Computed values

Compound, Symmetry, Case, Theory, Remark, "E_f(q = +1, E_F = E_VBM) [eV]"
orthorhombic SrZn₂O₃, Immm, "Cl substitutional on O (ClO), growth environment most conducive to this defect, lattice site 2c (0.5, 0.5, 0)", r2SCAN with HSE06 band edges, further charges may be stable, -0.28
Bi2W2O9, Pbcn, "Pb on Bi's site, in the growth that favours it most", r2SCAN with HSE06 band edges, -, 0.28